At the optB88-vdW//rev-vdW-DF2 level, NiCl<sub>2</sub>* → NiCl* + Cl* on the Ni-terminated δ-Ni<sub>2</sub>Si(100) surface (b < a < c setting) with 13.4 Si/nm² preadsorbed (cell cross-section 1.05 nm^2) (remark: this method puts whole depositions too far uphill; the surface itself rearranges; it may split as it lands) shows a reaction energy (each species adsorbed separately) of -0.60 eV.
According to optB88-vdW//rev-vdW-DF2, the reaction Al(N(CH3)2)2(iPr-amd)* → Al(N(CH3)2)(iPr-amd)* + N(CH3)2* on Al-terminated Ni2Al3(10-11) (iPr-amd: N,N'-diisopropylacetamidinate) (remark: this method puts whole depositions too far uphill) has a reaction energy (each species adsorbed separately) of -0.78 eV.
According to optB88-vdW//rev-vdW-DF2, the reaction NiCp(NO)* → Ni(cyclo[CCHCHCHCH])(NO)* + H* on Ni/Si-terminated NiSi(010) (axes b < a < c) (remark: this method puts whole depositions too far uphill; an adsorbate's ring lies on the surface, and has nearly left its metal) has a reaction energy (each species adsorbed separately) of -0.07 eV.
At the rev-vdW-DF2 level, the reaction Al(CH3)2Cl* + CuCl* → Al(CH3)2Cl2* + Cu* on Al/Cu-terminated θ-CuAl2(101) (remark: this method puts whole depositions too far uphill) shows a reaction energy (each species adsorbed separately) of 0.20 eV.